DFT results

melt-quenched amorphous InGaZnO$_4$ (quench rate 270 K/ps), Ga atom (bonded to 4 O; 3.63 Å from the defect) at interstitial H (charge +1; as a hydroxyl; nearest metals Zn at 2.4 Å, Zn at 2.5 Å, Ga at 2.6 Å, In at 2.8 Å and Zn at 2.8 Å); HSE06 on r²SCAN geometries (remark: such values missed their lab check; a learned potential made the glass; includes a lasting rearrangement of the glass; the sign means little, as η is near 1); ⁷¹Ga quadrupolar coupling constant C_Q: -20.4 MHz